Computed values

- monolayer SnTe in the SnS structure, relaxed from an initially polar configuration at a biaxial strain of +2%: HSE06 on r²SCAN+rVV10 geometries (remark: not checked against measurements) 2D in-plane polarization Pin 260 pC/m, effective charge from the dipole moment per metal atom divided by its polar displacement 5.6 e
- an SnS-type monolayer of GeS, at +2% strain along the zigzag axis with the other axis held, relaxed from a polar start: HSE06 on r²SCAN+rVV10 geometries (remark: not checked against measurements) 2D in-plane polarization Pin 525 pC/m, effective charge from the dipole moment per metal atom divided by its polar displacement 3.9 e